Q: What does r2SCAN give for glassy Co-Fe-B (29 at.% Fe and 20 at.% B, balance Co) (remark: a learned potential made the glass; this method failed its lab check)?
A: The phonon contribution to the thermal conductivity at 300 K is 0.91 W/(m K).

Task: estimate the r2SCAN result for glassy Fe-B-Ga (21 at.% B and 17 at.% Ga, balance Fe) (remark: a learned potential made the glass; this method failed its lab check).
Answer: phonon contribution to the thermal conductivity at 300 K 0.79 W/(m K)